An O atom (bonded to 1 In, 1 Ga and 2 Zn; 3.14 Å from the defect) at an O vacancy holding two H (charge +2; as one H on metal and a hydroxyl; the missing O was bonded to 1 In, 1 Ga and 2 Zn; nearest metals Ga at 1.8 Å, Zn at 2.1 Å, In at 2.3 Å, Zn at 2.5 Å and Zn at 3.3 Å) in InGaZnO₄ (amorphous, quench rate = 270 K/ps) was studied in HSE06 on r²SCAN geometries (remark: such values missed their lab check; a learned potential made the glass), where its nuclear quadrupole coupling constant C_Q of ¹⁷O equals 2.20 MHz.